Simulation summary

When the reaction Ru(tmm)(CO)3 → Ru(tmm)(CO)2* + CO* (Ru(tmm)(CO)3 = tricarbonyl(trimethylenemethane)ruthenium) at a full inhibitor layer of bis(dimethylamino)dimethylsilane (bound by SiMe2(NMe2)2 → SiC6H17N2* + ½ H2; 1.2 per nm²) on bare platinum(111) (1.67 nm² supercell) is calculated with r2SCAN+rVV10, the Bader charge of the reacting Pt atom at the transition state is -0.02 e, the Bader charge of the reacting Ru atom at the transition state is 0.81 e and the Bader charge of the reacting C atom at the transition state is 0.68 e.